{"compound": "Ti8Ga4N", "space_group": "No. 47", "method": "r2SCAN meta-GGA", "ρ_calc [g/cm³]": 5.64, "E_compound − E_competing phases [meV atom⁻¹]": 103, "cohesive energy (E_coh) [eV atom⁻¹]": 4.79, "DOS at E_F [per eV per atom]": 0.59}
{"compound": "Im-3m K(110) on P63mc BeO(11-20)", "method": "r²SCAN+rVV10", "shortest distance across the interface [angstrom]": 3.01, "dipole-induced potential shift at the interface [eV]": 0.471}
{"compound": "MgI2(0001) [P-3m1] on a GeAsSe(001) [Pnna] substrate", "method": "r²SCAN+rVV10 with HSE06 band edges", "band offset VBM(MgI2) − VBM(GeAsSe) [eV]": -0.765, "band offset CBM(MgI2) − CBM(GeAsSe) [eV]": 1.10}
{"compound": "YB6(110) [Pm-3m] on top of MgO(100) [Fm-3m], coincidence cell 2", "method": "r²SCAN+rVV10", "shortest distance across the interface [angstrom]": 1.51, "dipole-induced potential shift at the interface [eV]": 3.03}
{"compound": "WS2(0001) [P63/mmc] on top of Nb2O5(100) [C2/c]", "method": "r²SCAN+rVV10", "work of separation W_sep [J/m^2]": 0.393, "shortest distance across the interface [angstrom]": 2.99, "dipole-induced potential shift at the interface [eV]": -0.306}
{"compound": "Ni8Ga4N", "space_group": "No. 123", "method": "r2SCAN meta-GGA", "net magnetic moment μ [μB per atom]": 0.00}
{"compound": "Ti3TaN", "space_group": "No. 221", "method": "r2SCAN meta-GGA", "shear modulus [GPa]": 97, "tensile modulus [GPa]": 248}
{"compound": "Ca2Sb2O7", "space_group": "Imma", "method": "HSE06 hybrid DFT", "theoretical E_g^dir [eV]": 4.08, "theoretical SOC-corrected band gap [eV]": 3.79, "experiment": "band gap 3.9 eV (weberite)"}